DFT results

compound & symmetry & system & functional & remark & smallest Ga-P bond distance at the Ga core [Å] & maximum Ga–P bond length at the Ga core [Å] & d(Ga-Ga) at the Ga core [Å] \\
\hline
GaP & F$\bar{4}$3m & 60° perfect dislocation, Burgers vector 1/2⟨110⟩, line along ⟨110⟩, glide plane (111), core structure: glide set, with a 5/7 ring and a single period, dipole array with cores 19 Å apart & r²SCAN & not checked against measurements & 2.28 & 2.56 & 2.41 \\